DFT results

According to hybrid DFT (HSE06), BiNa4Rb8As3 (Imm2, no. 44) (remark: doubtful: it includes the strain energy of another functional's geometry) has a Rb2NaBi–Rb2NaAs mixing energy (P63/mmc endmembers as reference) of 8.411 meV/atom.